{"formula": "aqueous [SiF5(H2O)]⁻ ion", "case": "singlet state, octahedral geometry", "xc": "ωB97M-V/SMD//B3LYP-D4 with no outer waters", "partial charge on Si from IAO population analysis [e]": 2.03, "average intrinsic atomic orbital (IAO) charge per F ligand [e]": -0.65, "total IAO partial charge of the H₂O ligand [e]": 0.20, "maximum hydrogen IAO charge [e]": 0.442}
{"formula": "[Si(OH)4] dissolved in water", "case": "tetrahedrally coordinated, S = 0 state", "xc": "ωB97M-V/SMD//B3LYP-D4 with no outer waters", "partial charge on Si from IAO population analysis [e]": 1.97, "average IAO charge per hydroxide ligand [e]": -0.49, "maximum hydrogen IAO charge [e]": 0.426}